First-principles data

compound & space group & system & theory & remark & net spin magnetic moment per cell [μ_B] & highest spin moment of any atom [μ_B] \\
\hline
HgTl2SnI4 & C2/m & neutral Sn-on-I antisite (4-fold site), 24-atom cell & DD-r2SCANH & doubtful & 1 & 0.273 \\